silicon-III | RPBE | incompressibility 80 GPa; vs experiment: bulk modulus 117 GPa (Si-III (bc8), pressure derivative fixed at 5, compression)
Sc<sub>2</sub>AlN<sub>3</sub> [P-3m1], at the lattice parameters of Sc<sub>2</sub>GaN<sub>3</sub> | GGA-PBE | incompressibility 178 GPa
Mg2CoZnO4 [P4mm] | MACE-MPA-0 (machine-learned potential) (remark: not the ground state) | incompressibility 154 GPa
Pb2SnS3 [P-3m1] | GGA-PBEsol | incompressibility 60 GPa
Sn<sub>2</sub>GeSiO<sub>8</sub> [P2/m] | GGA-PBEsol | incompressibility 225 GPa
PdNi<sub>3</sub>Ge<sub>4</sub> [Pm] | SevenNet-0 (machine-learned potential) | incompressibility 133 GPa
ZrNbC2 [P4/mmm] | GGA-PBE | incompressibility 260 GPa
Rh<sub>2</sub>ZnGe<sub>3</sub> [Fmm2] | PET-MAD-S 1.6 (machine-learned potential) | incompressibility 133 GPa
Ba<sub>2</sub>ZrNbO<sub>6</sub> [P4/mmm] | SevenNet-l3i5 (machine-learned potential) | incompressibility 150 GPa
ZnTlGe [P6<sub>3</sub>mc] | PET-MAD-S 1.6 (machine-learned potential) | incompressibility 43 GPa
BaCoFeAs<sub>2</sub> [I-4m2] | MACE-MPA-0 (machine-learned potential) | incompressibility 88 GPa
PbTiO2Se [P4/mmm] | GGA-PBE | incompressibility 104 GPa
In<sub>2</sub>BSb<sub>3</sub> [I-4m2] | GGA-PBEsol | incompressibility 54 GPa
WRu<sub>2</sub>Co [P4/mmm] | GGA-PBE | incompressibility 299 GPa
Nb<sub>4</sub>IrCu<sub>3</sub> [P4/mmm] | MACE-MPA-0 (machine-learned potential) | incompressibility 190 GPa
Ta (tantalum) [Im-3m] | SevenNet-0 (machine-learned potential) | incompressibility 198 GPa; vs experiment: bulk modulus 200 GPa (298 K, isothermal)